First-principles data

According to r²SCAN, a vanadium-on-Ru substitution in WC-type RuB (substituted fraction x = 1/18) has a density of states within about 0.4 eV of the Fermi level of 0.343 states/eV per atom.
At the GGA-PBEsol level, La substituting for Ba (8-fold site) in Ba3Mn2S6 [Fmmm] (1 in 9) shows a density of states within about 0.4 eV of the Fermi level of 0.268 states/eV per atom, a spin polarisation near the Fermi level of 73.05 %, a net spin moment of the cell of 24.97 μB and a largest spin moment on one atom of 3.532 μB.
According to HSE06+D3(BJ), W<sub>2</sub>NbS<sub>3</sub>TeSe<sub>2</sub> [No. 8] has a density of states within about 0.4 eV of the Fermi level of 0.233 states/eV per atom.
According to GGA-PBEsol, a neutral Al antisite on the Sc site (AlSc) (8-fold site) in AlCu<sub>2</sub>Sc<sub>3</sub> [No. 123] (24-atom host supercell) has a density of states within about 0.4 eV of the Fermi level of 0.706 states/eV per atom.
According to r2SCAN+rVV10, a neutral Se-on-Sb antisite (site 2 of 2) in Ge3Sb2Se2Te4 [Cm] (33-atom cell) has a mean outward shift of the defect site's first shell of neighbours of 0.044 Å and a largest shift of a host atom of 0.360 Å.
At the r²SCAN level, CrPS<sub>3</sub>Te [No. 12] shows a hole mass (harmonic mean over directions) of 0.893 m_e and a largest spin moment on one atom of 2.893 μB.
According to HSE12s, As substituting for O (3-fold site) in ScIn2AlO6 [C2/m] (1 in 24) has a calculated widest gap near the Fermi level of 1.548 eV, a calculated gap between filled and empty levels of 1.548 eV, a net spin moment of the cell of 1 μB and a largest spin moment on one atom of 0.363 μB.
According to HSE, a neutral Al monovacancy (VAl) (site 5 of 6) in Al<sub>6</sub>Cu<sub>2</sub>AgNi [No. 8] (30-atom supercell, elemental reference states) (remark: doubtful: it includes the strain energy of another functional's geometry) has a formation energy of 0.7 eV.
At the r2SCAN+SOC level, a Ge-on-Sn substitution (GeSn) (site 1 of 2) in Sn<sub>3</sub>CuPd<sub>12</sub> [No. 123] (substituted fraction x = 1/6) (remark: doubtful: it includes the strain energy of another functional's geometry) shows a substitution energy of 0.4 eV.
At the HSE level, the (010) Sn<sub>2</sub>Zn<sub>2</sub>Sr<sub>3</sub> surface [No. 71] (t<sub>film</sub> = 12.0 Å) (remark: doubtful) shows a density of states within about 0.2 eV of the Fermi level of 0.529 states/eV per atom.
At the r²SCAN level, the (010) ordered Hg<sub>0.5</sub>Zn<sub>0.5</sub>S surface [No. 33] (t<sub>film</sub> = 7.9 Å) shows a surface energy of 0.3 J/m2.
At the PBEsol+SOC level, a Bi-on-Si substitution (BiSi) in sillimanite (Al<sub>2</sub>SiO<sub>5</sub>) [No. 62] (substituted fraction x = 1/4) shows a net spin moment of the cell of 0.999 μB, a largest spin moment on one atom of 0.311 μB and a largest orbital moment on one atom, in size of 0.002 μB.
At the DFT-LDA level, Ca2Ni4InSb3 [P-4m2] shows a density of states within about 0.4 eV of the Fermi level of 0.574 states/eV per atom.
At the OFR2 level, a Ta-on-W substitution (TaW) (site 2 of 3) in ordered W<sub>0.75</sub>Mo<sub>0.25</sub>Se<sub>0.75</sub>Te<sub>1.25</sub> [No. 8] (substituted fraction x = 1/6) (remark: doubtful: the moment doesn't fit the electron count, so bands are partly filled on this k-mesh) shows a net spin moment of the cell of 0.740 μB and a largest spin moment on one atom of 0.153 μB.
According to r²SCAN, a neutral Sb monovacancy (VSb) (site 3 of 5) in In<sub>6</sub>AsSb<sub>5</sub> [No. 5] (36-atom supercell, elemental reference states) has a formation energy of 2.5 eV.
According to EAM (force field), AlCu<sub>5</sub>Co [No. 160] has an elastic constant C44 of 23.03 GPa, a Poisson's ratio (Hill average) of 0.356, a longitudinal speed of sound in a polycrystal of 4.250 km/s, a transverse speed of sound in a polycrystal of 2.007 km/s and an elastic Debye temperature of 290.6 K.